First-principles data

According to rev-vdW-DF2//r2SCAN+rVV10, the reaction [C3H4F3S]* + Ru(tmm)(CO)3 → [C3H4F3S]Ru(tmm)(CO)2* + CO (Ru(tmm)(CO)3 = tricarbonyl(trimethylenemethane)ruthenium) at a full inhibitor layer of CF3C2H4SH (bound by CF3C2H4SH → C3H4SF3* + ½ H2; 5.7 per nm²), less one molecule per cell, on clean ruthenium (0001) surface (lateral cell area: 1.57 nm²) (remark: not checked against measurements; other bonds change too; the reference layer relaxed to a lower form) has an E(adsorbed products) − E(separated reactants) of -0.14 eV.
According to ωB97M-V//r2SCAN+rVV10, the reaction RuO4 → RuO4 (which only trades O with the surface, and is left with no bond to it) on α-cristobalite SiO<sub>2</sub>(101) surface with 4.9 Cl atoms per nm² (lateral cell area: 1.63 nm²) (remark: not checked against measurements; a product has no bond to the surface, and might desorb; other bonds change too) has an E(adsorbed products) − E(separated reactants) of -0.35 eV.
According to r2SCAN+rVV10, the reaction [C5H7O2]* + Ru(PhEt)(Et-chd) → [C5H7O2]Ru(PhEt)* + Et-chd (Ru(PhEt)(Et-chd) = (1-ethyl-1,4-cyclohexadiene)(ethylbenzene)ruthenium) at a full inhibitor layer of acetylacetone (enol) (bound by Hacac → C5H7O2* + ½ H2; 2.7 per nm²), less one molecule per cell, on clean copper (111) surface (lateral cell area: 1.48 nm²) (remark: not checked against measurements) has a reaction energy from the separated reactants to the separated products of -0.39 eV.
At the r2SCAN+rVV10 level, the reaction Ru(tmm)(CO)3 → RuC6H6O2* + CO* (Ru(tmm)(CO)3 = tricarbonyl(trimethylenemethane)ruthenium) at a full inhibitor layer of butanethiol (bound by BuSH → C4H9S* + ½ H2; 5.0 per nm²), less one molecule per cell, on Mo(110), with half a layer of O in threefold hollows (2×1) (1.82 nm² cell) (remark: not checked against measurements; the reference layer relaxed to a lower form) shows an E(adsorbed products) − E(separated reactants) of 0.48 eV.
At the optB88-vdW//r2SCAN+rVV10 level, the reaction O-H* + HfCl4 → O-HfCl3* + HCl at a full inhibitor layer of butylphosphonic acid (bound by BuPO3H2 → PC4H10O3* + H*; 2.8 per nm²) on Co native oxide surface model: wurtzite CoO(0001), 5.7 OH/nm², all bridging (lateral cell area: 1.40 nm²) (remark: not checked against measurements; other bonds change too; this method nearly closes the oxide's gap) shows an E(adsorbed products) − E(separated reactants) of -1.80 eV and a reaction energy from the separated reactants to the separated products of -1.41 eV.
At the ωB97M-V//r2SCAN+rVV10 level, the reaction [C4H9S]* + Y(MeCp)3 → MeCp* + [C4H9S]Y(MeCp)2 (Y(MeCp)3 = tris(methylcyclopentadienyl)yttrium) at a full inhibitor layer of butanethiol (bound by BuSH + OH* → C4H9S* + H2O; 3.3 per nm²) on amorphous HfO<sub>2</sub> with 6.7 OH/nm² (lateral cell area: 1.19 nm²) (remark: not checked against measurements; one patch of a glass that a learned potential made) shows a reaction energy from the separated reactants to the separated products of 1.05 eV.
At the optB88-vdW//r2SCAN+rVV10 level, the reaction N-H* + Mo(PhEt)2 → N-Mo(PhEt)(PhEt·H)* (Mo(PhEt)2 = bis(ethylbenzene)molybdenum) on amorphous Si2N2O with 1.7 NH2, 3.4 OH and 3.4 NH per nm² (1.18 nm² cell) (remark: not checked against measurements; its edge-sharing tetrahedra may be unusually reactive; one patch of a glass that a learned potential made; the slab has a lower form) shows an E(adsorbed products) − E(separated reactants) of 0.43 eV.
At the rev-vdW-DF2//r2SCAN+rVV10 level, the reaction [C6H6N]* + ZrCl4 → Cl* + [C6H6N]ZrCl3* at a full inhibitor layer of aniline (bound by aniline → C6H6N* + ½ H2; 2.7 per nm²) on bare W(110) (1.48 nm² cell) (remark: not checked against measurements) shows an E(adsorbed products) − E(separated reactants) of -1.05 eV.
According to rev-vdW-DF2//r2SCAN+rVV10, the reaction O-H* + MoO2Cl2 → O-MoO2Cl* + HCl at a full inhibitor layer of acetic acid (bound by AcOH + OH* → C2H3O2* + H2O; 4.1 per nm²), less one molecule per cell, on amorphous MoO3 with 4.1 OH per nm² (a model of molybdenum's native oxide) (1.46 nm² cell) (remark: not checked against measurements; a structure isn't fully relaxed; one patch of a glass that a learned potential made; the reference layer relaxed to a lower form) has a reaction energy from the separated reactants to the separated products of -0.01 eV.
At the rev-vdW-DF2//r2SCAN+rVV10 level, the reaction AlMe2(OiPr) → AlMe(OiPr)* + Me* (AlMe2(OiPr) = isopropoxodimethylaluminium) on disordered RuO<sub>2</sub> layer on Ru(0001), with 3.8 OH per nm² (a model of ruthenium's native oxide) (lateral cell area: 1.57 nm²) (remark: not checked against measurements; a structure isn't fully relaxed; its electronic state is in doubt; one patch of a glass that a learned potential made; the reference surface relaxed to a lower form) shows an E(adsorbed products) − E(separated reactants) of -3.11 eV.
At the optB88-vdW//r2SCAN+rVV10 level, the reaction N-H* + Ru(EtCp)2 → N-Ru(EtCp)* + EtCpH (Ru(EtCp)2 = bis(ethylcyclopentadienyl)ruthenium) on β-Si<sub>3</sub>N<sub>4</sub>(0001) functionalized with Si-H (6.0 nm⁻²) and NH (6.0 nm⁻²) (lateral cell area: 1.50 nm²) (remark: not checked against measurements; the gaseous product is hardly bound there) shows an E(adsorbed products) − E(separated reactants) of 1.57 eV.
According to optB88-vdW//r2SCAN+rVV10, the reaction C10H23OSi* + H2 → C10H24OSi + H* at a full inhibitor layer of (dimethylamino)dimethyl(octyl)silane (bound by SiMe2(nOct)(NMe2) + H* → SiC10H23* + C2H7N; 2.7 per nm²) on amorphous Al<sub>2</sub>O<sub>3</sub> with 7.2 OH/nm² (lateral cell area: 1.11 nm²) (remark: r2SCAN+rVV10 missed its lab check on layers' densities and losses; one patch of a glass that a learned potential made; the slab has a lower form) has an E(adsorbed products) − E(separated reactants) of 1.58 eV, a reaction energy from the separated reactants to the separated products of 3.04 eV and a desorption energy of the gaseous by-product of 1.46 eV.
According to RPBE//r2SCAN+rVV10, the reaction C2F3O2* → CF3* + CO2 at a full inhibitor layer of CF3COOH (bound by CF3COOH → C2O2F3* + ½ H2; 5.6 per nm²) on pristine TiN(100) (lateral cell area: 1.78 nm²) (remark: r2SCAN+rVV10 missed its lab check on layers' densities and losses) has a reaction energy with products adsorbed of 2.25 eV, a ΔE<sub>rxn</sub> to the separated products of 1.28 eV and a desorption energy of the gaseous by-product of -0.97 eV.
At the rev-vdW-DF2//r2SCAN+rVV10 level, the reaction Ru(C6H6)(chd·H)* + H2 → RuH(C6H6)* + chd·H2 on Si(100)-(2×1), with one H on each dimer atom, carrying the product of Si-H* + Ru(C6H6)(chd) → Si-Ru(C6H6)(chd·H)* (lateral cell area: 1.18 nm²) (remark: not checked against measurements; the gaseous product is hardly bound there) shows an E(adsorbed products) − E(separated reactants) of 0.39 eV.
At the r2SCAN+rVV10 level, the reaction O-H* + Mo(NMe2)4 → O-Mo(NMe2)3* + HNMe2 (Mo(NMe2)4 = tetrakis(dimethylamido)molybdenum) on amorphous WO<sub>3</sub> with 4.1 × 10¹⁴ OH/cm² (model of W native oxide) (lateral cell area: 1.46 nm²) (remark: not checked against measurements; one patch of a glass that a learned potential made) shows an E(adsorbed products) − E(separated reactants) of -2.46 eV, a reaction energy from the separated reactants to the separated products of -1.44 eV, a reaction energy between isolated reactants and isolated products, surface annealed of -1.55 eV and a desorption energy of the gaseous by-product of 1.01 eV.
According to optB88-vdW//r2SCAN+rVV10, the reaction Ru(chd)(CO)3 → Ru(CO)3* + chd* (Ru(chd)(CO)3 = tricarbonyl(1,3-cyclohexadiene)ruthenium) on bare Co(0001) (0.84 nm² cell) (remark: not checked against measurements) has an energy of the adsorbed products relative to the separated reactants, with surface annealing of -2.55 eV.
According to optB88-vdW//r2SCAN+rVV10, the reaction MoO2Cl2 → MoO2Cl* + Cl* at a full inhibitor layer of (dimethylamino)trimethylsilane (bound by SiMe3(NMe2) → SiC5H14N* + ½ H2; 2.0 per nm²), less one molecule per cell, on clean rhodium (111) surface (lateral cell area: 0.99 nm²) (remark: not checked against measurements; its electronic state is in doubt; r2SCAN+rVV10's magnetism here may be an artefact) has an E(adsorbed products) − E(separated reactants) of -2.61 eV.
At the r2SCAN+rVV10 level, the reaction Ge-H* + SiCl4 → Ge-Cl* + SiHCl3 on Ge(100)-(2×1), with one H on each dimer atom (1.28 nm² cell) (remark: not checked against measurements) shows an E(adsorbed products) − E(separated reactants) of -0.19 eV, a reaction energy from the separated reactants to the separated products of 0.08 eV and a desorption energy of the gaseous by-product of 0.27 eV.